DFT results

Task: estimate the r²SCAN result for thallium(I) hexafluorosilicate (Fm3̄m, cubic).
Answer: static permittivity 12.2

Q: What does r²SCAN give for SrSiH₆ (R3̄m, rhombohedral) (temperature: 300, doping: 19)?
A: The conductivity mass with 10¹⁹ electrons per cm³ at 300 K is 0.35 mₑ, the complexity factor with 10¹⁹ electrons per cm³ at 300 K is 1.1, the peak power factor with electrons at 300 K for 10 fs along the best axis is 3.2 μW/(cm K²), the conductivity mass with 10¹⁹ holes per cm³ at 300 K is 1.44 mₑ, the complexity factor with 10¹⁹ holes per cm³ at 300 K is 9.9 and the peak power factor with holes at 300 K for 10 fs along the best axis is 75.5 μW/(cm K²).

Q: What does r²SCAN give for lead hafnate (Ima2, orthorhombic)?
A: The hole mass in the heaviest direction is 1.39 mₑ, the holes' distance to the next band at their edge is 0.43 eV, the electrons' least distance to the next band, among the states near their edge is 1.08 eV, the holes' least distance to the next band, among the states near their edge is 0.09 eV, the distance from the electrons' edge to the other spin's is 0.00 eV and the distance from the holes' edge to the other spin's is 0.00 eV.

Task: estimate the r²SCAN+rVV10 result for ThLa₂B₆C₃ (R3̄m, rhombohedral).
Answer: volume 12.6 Å³/atom